DFT results

Mg2ZrPd (P4/mmm) by DFT (r2SCAN) (remark: doubtful) → mean Fermi velocity 3.446 10⁵ m/s
SnInCu (P6_3mc, hexagonal) by mBEEF → density of states within about 0.2 eV of the Fermi level 0.413 states/eV per atom
nitrosyl fluoride (P2_12_12_1, orthorhombic), at 1.5 GPa by HSE06+D3(BJ) (remark: doubtful: the cells may differ in a second way, such as a distortion that only some of them made, so their differences needn't come from the stated change) → calculated band gap 4.39 eV
Zn3Pt3Mg2 (Amm2, orthorhombic) by DFT-PBEsol → density of states within about 0.2 eV of the Fermi level 0.238 states/eV per atom, shear modulus (Hill average) 61.12 GPa, Young's modulus (Hill average) 160.5 GPa, Poisson's ratio (Hill average) 0.313, longitudinal speed of sound in a polycrystal 4.441 km/s, transverse speed of sound in a polycrystal 2.319 km/s
RbClF2 (C2/m, monoclinic) by DFT (r2SCAN) (remark: doubtful) → hole mass (harmonic mean over directions) 5.890 m_e
W2InScO8 (P-3m1, trigonal), at 2 GPa by DFT-PBEsol → volume 16.9 Å³/atom
Al3CuIrAg (P2/m, monoclinic) by DFT-PBEsol → lowest optical phonon at the zone centre (negative if imaginary) 59.67 cm⁻¹, electron-phonon coupling constant λ 0.561, electrons' mean free path at 300 K 9.021 nm
lead(II,IV) oxide (P2_1/c, monoclinic) by hybrid DFT (HSE06) → calculated smallest direct gap 2.936 eV